Computed values

O vacancy with added S near the amorphous HfO2/amorphous In2O3 interface (1.0 Å into the amorphous HfO2 from interface 1) was studied in HISS (remark: one site in one model; a metastable level in HSE06; includes a wider rearrangement of the stack; its depth differs with its charge; the same calculation in HSE06 missed its lab check), where its thermodynamic charge-state transition energy (+6/+4) measured from the valence band top of amorphous In2O3 equals 1.98 eV.